Calculations on Co8Ge (space group I4/mmm, No. 139) with AM05 (remark: doubtful: it includes the strain energy of another functional's geometry) yield a heat of formation of -0.02 eV per atom. Calculations on Cd4As3P5 (space group P1) with PET-OMat-S+D3(BJ) (machine-learned potential) yield a heat of formation of 0.00 eV per atom.